DFT results

| Crystal | System | Theory | Remark | Result |
|---|---|---|---|---|
| amorphous InGaZnO4 | In atom (bonded to 6 O; 3.95 Å from the defect) at interstitial H (charge -1; as H on metal; nearest metals Zn at 1.6 Å, Zn at 1.7 Å, In at 3.2 Å, In at 3.2 Å and Ga at 3.3 Å) | LAK on r2SCAN geometries | such values missed their lab check, which had only other elements; a learned potential made the glass; usually not the lowest form at this charge; the sign means little, as η is near 1 | ¹¹⁵In quadrupolar coupling constant C_Q 83 MHz |
| a Si dangling bond (backed by two Ge and one O) near the interface of HfO2/SiO2 on Si0.75Ge0.25(001) strained to Si | 0.4 Å into the Si0.75Ge0.25 from interface 4, the lower (001) face of Si0.75Ge0.25 against SiO2, total charge 0, reaction: Si-H + NH3 → Si-NH2 + H2 | HSE06 | one path at one site in one model; not checked against measurements | energy at the top of the reaction barrier, taking the isolated uncharged passivated site plus NH3 in vacuum as zero 1.44 eV |